Computed values

Crystal	Symmetry	Case	Method	Result
BaPtGa$_{3}$	-	slab cut parallel to the (100) plane, ca. 11 Å thick, outermost gallium exchanged for indium	HSE12s	electronic density of states near the Fermi level (within about 0.2 eV) 0.481 states/eV per atom
CaCu$_{2}$As$_{2}$	P4/nmm	(100) face, 6.2 Å slab	hybrid DFT (HSE06)	electronic density of states near the Fermi level (within about 0.2 eV) 0.416 states/eV per atom
La4Zn2O	I4/mmm	-	DFT-LDA	electronic density of states near the Fermi level (within about 0.2 eV) 0.513 states/eV per atom
PdSeS	P3m1	-	rev-vdW-DF2	electronic density of states near the Fermi level (within about 0.2 eV) 0.387 states/eV per atom; average band velocity magnitude at E$_{F}$ 4.935 10⁵ m/s